cubic perovskite SrCoO3 in Pm-3m, -1% biaxial strain in the (001) plane by RPBE -> D(E) averaged from about 0.2 eV below to about 0.2 eV above E$_F$ 0.689 states/eV per atom, spin polarization around the Fermi energy -75.53 %, largest local spin magnetic moment μ$_{spin}$ 1.747 Bohr magnetons; vs expt.: unstrained SrCoO3 (cubic perovskite, Pm-3m): ordered moment = 2.1 μB (polycrystal, for Co, electrochemical synthesis)
cubic CTi by PW91 -> D(E) averaged from about 0.2 eV below to about 0.2 eV above E$_F$ 0.150 states/eV per atom, average Fermi velocity 5.662 10⁵ m/s
HfS$_3$SeW in P3m1 by optB88-vdW -> D(E) averaged from about 0.2 eV below to about 0.2 eV above E$_F$ 0.261 states/eV per atom
HfTaMo2Si4 in Pmmm by TPSS -> D(E) averaged from about 0.2 eV below to about 0.2 eV above E$_F$ 0.565 states/eV per atom
SnSi2Ge3 in P3m1, -2% uniaxial strain along [0001] by optB88-vdW -> D(E) averaged from about 0.2 eV below to about 0.2 eV above E$_F$ 0.028 states/eV per atom
Al$_2$NiRu in P4/mmm by PBE -> D(E) averaged from about 0.2 eV below to about 0.2 eV above E$_F$ 0.345 states/eV per atom, average Fermi velocity 5.336 10⁵ m/s
bcc K by PBE -> D(E) averaged from about 0.2 eV below to about 0.2 eV above E$_F$ 0.768 states/eV per atom, average Fermi velocity 8.162 10⁵ m/s, polycrystalline shear modulus in the Voigt-Reuss-Hill approximation 1.14 GPa, E$_{Hill}$ 3.08 GPa, elastic constant C$_{11}$ 3.94 GPa, elastic constant C$_{12}$ 3.36 GPa; vs expt.: shear modulus = 1.3 GPa (bcc), Young's modulus = 3.53 GPa (bcc, 90 K), C11 = 3.7 GPa (300 K), C12 = 3.14 GPa (A2, single crystal, 298 K, adiabatic)
C$_5$Hf$_3$W$_2$ in I-4m2 by r²SCAN (remark: doubtful: the average over energy may be far from the value at the Fermi level itself, and can even change the other way) -> D(E) averaged from about 0.2 eV below to about 0.2 eV above E$_F$ 0.314 states/eV per atom
Ge2SbAuTe5 in P3m1 by LDA -> D(E) averaged from about 0.2 eV below to about 0.2 eV above E$_F$ 0.626 states/eV per atom
ordered Mn$_3$Sn$_{0.5}$Ge$_{0.5}$ in P4/mmm by LDA (remark: not the ground state) -> D(E) averaged from about 0.2 eV below to about 0.2 eV above E$_F$ 1.276 states/eV per atom, spin polarization around the Fermi energy 28.21 %, largest local spin magnetic moment μ$_{spin}$ 1.881 Bohr magnetons
Bi$_2$Ni$_2$SrTi in R3m, biaxially strained by +1.6% in the (0001) plane, cell otherwise fixed by PBEsol (remark: doubtful) -> D(E) averaged from about 0.2 eV below to about 0.2 eV above E$_F$ 0.248 states/eV per atom
AuCuInSn in P3m1 by PBE (remark: doubtful: the k-mesh, or the interpolation on it, may be too coarse) -> D(E) averaged from about 0.2 eV below to about 0.2 eV above E$_F$ 0.367 states/eV per atom, average Fermi velocity 10.15 10⁵ m/s
B$_6$La in Pm-3m by r²SCAN -> D(E) averaged from about 0.2 eV below to about 0.2 eV above E$_F$ 0.124 states/eV per atom, polycrystalline shear modulus in the Voigt-Reuss-Hill approximation 139.9 GPa, E$_{Hill}$ 333.3 GPa, elastic constant C$_{11}$ 492.8 GPa, elastic constant C$_{12}$ 23.54 GPa, elastic constant C$_{44}$ 97.59 GPa; vs expt.: Young's modulus = 478.56 GPa (293 K), C11 = 453 GPa, C12 = 18.2 GPa (single crystal, 300 K, sound velocity), C44 = 90.1 GPa (single crystal, 300 K, sound velocity)
In3Al in I4/mmm by PBE -> D(E) averaged from about 0.2 eV below to about 0.2 eV above E$_F$ 0.412 states/eV per atom, average Fermi velocity 12.10 10⁵ m/s
CrFeGe in P-62m by PBEsol -> D(E) averaged from about 0.2 eV below to about 0.2 eV above E$_F$ 0.879 states/eV per atom, spin polarization around the Fermi energy 66.23 %, largest local spin magnetic moment μ$_{spin}$ 1.690 Bohr magnetons
Co$_3$Mn$_3$Pt$_2$ in P4mm by r²SCAN (remark: not the ground state) -> D(E) averaged from about 0.2 eV below to about 0.2 eV above E$_F$ 0.533 states/eV per atom, spin polarization around the Fermi energy -39.17 %, largest local spin magnetic moment μ$_{spin}$ 3.881 Bohr magnetons